Computed values

formula; space group; case; functional; closest platinum–oxygen distance, charge state +2 [Å]; displacement of Pt from the lattice site in charge state +2 [Å]; closest platinum–oxygen distance, charge state 0 [Å]; displacement of Pt from the lattice site in charge state 0 [Å]; closest platinum–oxygen distance, charge state -1 [Å]; displacement of Pt from the lattice site in charge state -1 [Å]
ordered Hf0.5Zr0.5O2; Cmmm, No. 65; Pt replacing Hf; DD-RSH-CAM; 1.96; 0.06; 2.02; 0.00; 2.05; 0.00